Computed values

With r²SCAN on r²SCAN+rVV10 geometries, we obtain for a surface Pt atom (bonded to 9 Pt, and to C of the adsorbate; 0.1 Å above the adsorbate-free surface's top heavy atom; one of 2 alike) beside intact adsorbed acetylacetone (enol) on bare Pt(111) (coverage 0.94 per nm²) a Bader charge of Pt (ground state) of 0.03 e, a Bader charge of Pt (with the core hole, counting its charge) of 0.07 e and a range of the initial-state Pt 4f7/2 shifts over the like atoms (highest less lowest) of 0.22 eV.